alpha-cristobalite SiO2 (101) surface, single silanol coverage 4.9 /nm², reaction O-HfCl3* + MeNH2 → O-HfCl2(NHMe)* + HCl (co-reactant's ligand exchange; following O-H* + HfCl4 → O-HfCl3* + HCl; the grafted Hf is bonded to one O and one OH of the surface), A = 1.63 nm² per surface cell by transition-state theory on RPBE//r2SCAN+rVV10 (remark: r2SCAN+rVV10 missed its lab check on barriers; a lower path may exist; the products lie above the transition state; the saddle may be that of another motion) -> lg(r/s⁻¹) per free surface site, gas → TS, 1 Torr, 300 °C -4.7, lg(r/s⁻¹) per free surface site, gas → TS, 1 Torr, 400 °C -3.5, log10 of the rate constant in s⁻¹ from the adsorbed state at 100 °C -5.0, log10 of the rate constant in s⁻¹ from the adsorbed state at 200 °C -0.8, log10 of the rate constant in s⁻¹ from the adsorbed state at 300 °C 1.9, log10 of the rate constant in s⁻¹ from the adsorbed state at 400 °C 3.9